## tetragonal lithium copper indium selenide (LiCuIn<sub>2</sub>Se<sub>4</sub>) [I-4, tetragonal], -1% (001) biaxial strain
PET-OMat-S (machine-learned potential) results
cell volume per atom: 25.9 A^3/atom

## monoclinic tantalum niobium nitride (TaNb<sub>5</sub>N<sub>6</sub>) [Cm, monoclinic]
PET-MAD-S 1.6 (machine-learned potential) results
cell volume per atom: 10.9 A^3/atom

## Fe4Co [Fmmm], +3% uniaxial strain along [100]
PET-OMat-S (machine-learned potential) results
cell volume per atom: 11.6 A^3/atom

## orthorhombic Ga<sub>4</sub>PAs<sub>2</sub>Sb [Amm2, orthorhombic]
PBEsol results
cell volume per atom: 23.5 A^3/atom